DFT results

MACE-MPA-0 (machine-learned potential) predicts that Mn2FeAl [P4/mmm] (remark: doubtful: it relaxed to a cell whose proportions differ from the given one's by over 8%) has a bulk elastic modulus of 137 GPa.

GGA-PBEsol gives NbIrZn [Cmcm] a bulk elastic modulus of 219 GPa.

PET-OMat-S (machine-learned potential) predicts that Mg2Cd2Zn2TeSe5 [Pm] has a bulk elastic modulus of 44 GPa.

GGA-PBEsol gives TaPtCoAl [P4mm] a bulk elastic modulus of 230 GPa.

DFT-LDA gives ordered SrS0.75Se0.25 [Pm-3m] a bulk elastic modulus of 56 GPa.

PET-OMat-S (machine-learned potential) gives HfSn3S7Se [R3m] a bulk elastic modulus of 36 GPa.

HSE gives BaSr2Cd [I4/mmm] a bulk elastic modulus of 14 GPa.

GGA-PBEsol gives Zn2BN2Cl [C2/c] a bulk elastic modulus of 91 GPa.